Q: What does DFT-PBEsol give for the (11-20) AgAl₃Cu₃ surface (R3m, #160) (6.9 Å thick film)?
A: The surface energy is 1.3 J/m2.